DFT results

compound	symmetry	theory	mean nearest-neighbour (NN) distance of tin for a coordination number of 3 [Å]
monoclinic HgSn$_2$O$_2$Cl$_2$	#12	r²SCAN	2.287
orthorhombic ordered YSn$_{1.5}$Si$_{0.5}$	#20	PBEsol	2.793
monoclinic Sn$_2$PbK$_2$Se$_4$	#12	HSE06	2.730
Sn3ZnO4	Pm	rVV10	2.165
triclinic Sn$_3$Ba$_4$SiGe$_4$	#1	r²SCAN	2.818